Crystal  Symmetry  Theory  dNN(Ge–Ge) [Å]  Shortest Pt–Ge bond length [Å]  Shortest Dy–Pt bond length [Å]
DyPt2Ge2  I4/mmm  r2SCAN  2.42  2.50  3.27